Simulation summary

Y2Ir3PdGa4 [P-4m2, No. 115] by DFT-r2SCAN → wavelength of the dip in R(λ) 610 nm, dip reflectance 52 %
Y4CoIr [C2/c] by DFT-r2SCAN → heat of formation -0.38 eV per atom
PdSe2S2 [P-1] by DFT-r2SCAN → Pd 4d projected DOS at the Fermi level (states/eV per Pd atom) 0.49, Se 4p projected DOS at the Fermi level (states/eV per Se atom) 0.39, S 3p projected DOS at the Fermi level (states/eV per S atom) 0.43
Ba7ZnBi2O2 [I4/mmm, No. 139] by r²SCAN+rVV10 → electron occupation of the 5p subshell per barium atom 5.9, centroid of the occupied Ba 5p PDOS (EF = 0) -14.54 eV, electron occupation of the 3d subshell per zinc atom 10, centroid of the occupied Zn 3d PDOS (EF = 0) -6.98 eV, electron occupation of the 6s subshell per bismuth atom 1.8, centroid of the occupied Bi 6s PDOS (EF = 0) -10.61 eV
YGaGe [Cc, No. 9] by DFT-r2SCAN → electron occupation of the 4s subshell per germanium atom 1.2, centroid of the occupied Ge 4s PDOS (EF = 0) -9.92 eV, electron occupation of the 4p subshell per germanium atom 3.0, centroid of the occupied Ge 4p PDOS (EF = 0) -3.93 eV
Pu5Ru3 [I4/mcm, No. 140] by DFT-r2SCAN → Pu 6d projected DOS at the Fermi level (states/eV per Pu atom) 0.40, Pu 5f projected DOS at the Fermi level (states/eV per Pu atom) 1.61, Ru 4d projected DOS at the Fermi level (states/eV per Ru atom) 0.66
PtAuSn2 [Pmmn] by DFT-r2SCAN → CIE L* 82, a* coordinate in CIELAB color space 1, b* 4, CIELAB chroma C* 4
SrSn [Pnma] by DFT-r2SCAN → B0 36 GPa
CoTaTe4 [Pmn21, No. 31] by r²SCAN+rVV10 → electron occupation of the 5p subshell per tellurium atom 4.2, centroid of the occupied Te 5p PDOS (EF = 0) -3.49 eV
ZrSnS2 [P63/mmc, No. 194] by DFT-r2SCAN → electric field gradient (EFG) Vzz at sulfur nuclei 2.96 ×10²¹ V/m², EFG asymmetry parameter η at the S site 0.00, unsigned quadrupole coupling constant (QCC) of S 4.97 MHz, highest zero-field quadrupole resonance frequency of the S nuclei 2.48 MHz
KAlP2O7 [P21/c, No. 14] by DFT-r2SCAN → electron occupation of the 3p subshell per potassium atom 6.0, band center ε_3p − E_VBM of occupied K states -11.13 eV, electron occupation of the 3p subshell per aluminum atom 0.8, band center ε_3p − E_VBM of occupied Al states -5.59 eV, electron occupation of the 3p subshell per phosphorus atom 1.1, band center ε_3p − E_VBM of occupied P states -5.44 eV
Ca(SH)Cl [C2/m, No. 12] by r²SCAN+rVV10 → electron effective mass at 5° from the c axis 0.71 m_e, electron effective mass along b 1.1 m_e, electron eff. mass (5° off the (100) normal) 1.2 m_e
ZnBeTe2 [Cm] by r²SCAN + SOC → spin splitting of the valence band 0.00 meV, linear-in-k valence-band spin-splitting parameter 0.22 eV Å, spin splitting ΔCB 14 meV
Pm4N2S3 [C2/m, No. 12] by DFT-r2SCAN → m*_DOS (electrons) 2.0 m_e, effective density of states in the conduction band at 300 K 7.2e+19 per cm³, energy separation between the two lowest conduction bands 1.07 eV, hole effective mass 0.87 m_e, hole DOS mass mdh 1.2 m_e, effective valence band density of states (300 K) 3.4e+19 per cm³
Ti2NiIr [Fm-3m, No. 225] by DFT-r2SCAN → interband contribution to ε2 at 3 eV 26, interband contribution to ε2 at 5 eV 18
Ra2AgBr6 [P21/c, No. 14] by r²SCAN+rVV10 → Ag magnetic moment 0.30 Bohr magnetons
TiVWMo3 [P21/m, No. 11] by DFT-r2SCAN → abs. cross section per particle volume (small sphere in water, 400–700 nm) 10 μm²/μm³, abs. cross section per particle volume (small sphere in water, 700–1350 nm) 3.7 μm²/μm³
C8H10MnN12 [P-1] by r²SCAN+rVV10 → elastic modulus c11 38.3 GPa, elastic modulus c12 7.1 GPa, elastic modulus c13 6.4 GPa, elastic modulus c22 19.4 GPa, elastic modulus c23 16.2 GPa, elastic modulus c33 57.9 GPa
NaTl3Mn2Cl8 [P-3m1] by r²SCAN+U+rVV10 → size of the spin moment per manganese atom with spin-orbit interaction included 4.27 Bohr magnetons
BaLaPd4In2 [P-6m2, No. 187] by DFT-r2SCAN → B0 63 GPa
CoNiPd3 [P21/m, No. 11] by DFT-r2SCAN → resistivity–mean free path product along the worst axis 10.9 ×10⁻¹⁶ Ω m², charge-current spin polarization Pj 40 %
Sc3Pt2Zn [P-3m1, No. 164] by DFT-r2SCAN → interband contribution to ε2 at 0.5 eV 56, interband contribution to ε2 at 0.75 eV 38, interband contribution to ε2 at 1 eV 28, interband contribution to ε2 at 1.25 eV 24, interband contribution to ε2 at 1.5 eV 13, interband contribution to ε2 at 2 eV 7.7
HfCuGe [I4/mmm, No. 139] by DFT-r2SCAN → electronic density of states at the Fermi level N(EF) 0.24 per eV per atom
TaNb6Ir [Pm-3, No. 200] by DFT-r2SCAN → average Bader charge of Ta -0.50 e, average Bader charge of Nb 0.46 e, average Bader charge of Ir -2.24 e